First-principles data

[DFT (PBEsol)] α-cristobalite SiO2(101) with 4.9 single silanols per nm², band of the O-H stretch of weakly hydrogen-bonded OH bonded to Si (the higher in wavenumber of 2 such; 2 modes per cell) at the reacting site after the step O-H* + HfBr4 → O-HfBr3* + HBr, 1.6 nm² cell (remark: not checked against measurements; the product may have lower forms; rough, from few k-points): infrared intensity (per cell, summed over both in-plane directions) = 740 km/mol
[rev-vdW-DF2] otherwise H-covered Si(110), band of the bend of SiH bonded to three Si (8 modes per cell) at the reacting site after the step SiHCl3(g) → SiCl3* + H* (at two bonded surface atoms (bare Si and bare Si)), 1.3 nm² cell (remark: not checked against measurements; the product may have lower forms): infrared intensity (per cell, field normal to the surface) = 4.3 km/mol
[DFT (PBEsol)] β-Si3N4(0001) functionalized with NH2 at 6.0/nm² and NH at 6.0/nm², band of the N-H stretch of weakly hydrogen-bonded NH bonded to two Si (one mode per cell) at the reacting site after the step N-H* + Si(nPr)Cl3 → N-Si(nPr)Cl2* + HCl, A_cell = 1.5 nm² (remark: not checked against measurements; the product may have lower forms): infrared intensity (per cell, field normal to the surface) = 22 km/mol
[rev-vdW-DF2] hydroxylated m-HfO2(001) with 7.6 bridging OH/nm², band of the antisymmetric Si-C stretch of CH3 bonded to Si (mixed with the rock of CH3 bonded to Si; one mode per cell) at the reacting site after the step O-H* + SiMe3(NMe2) → O-SiMe3* + HNMe2, A_cell = 1.1 nm² (remark: not checked against measurements; the product may have lower forms): infrared intensity (per cell, field normal to the surface) = 0.0 km/mol
[r2SCAN+rVV10] fluorinated α-Al2O3(0001), with 15.3 bridging F per nm², band of the antisymmetric Al-F stretch of F bonded to two Al (mixed with the skeletal bend at Al bonded to three F and three O; the higher in wavenumber of 2 such; one mode per cell), A_cell = 1.4 nm² (remark: not checked against measurements): infrared intensity (per cell, field normal to the surface) = 65 km/mol
[DFT (PBEsol)] hydroxylated wurtzite ZnO(0001) (5.6 bridging OH/nm²), band of the Si-O stretch of O bonded to Si and two Zn (one mode per cell) at the reacting site after the step O-H* + SiMe3(NMe2) → O-SiMe3* + HNMe2, A_cell = 1.1 nm² (remark: not checked against measurements; the slab has an unscreened polarization field; the product may have lower forms; rough, from few k-points): infrared intensity (per cell, summed over both in-plane directions) = 34 km/mol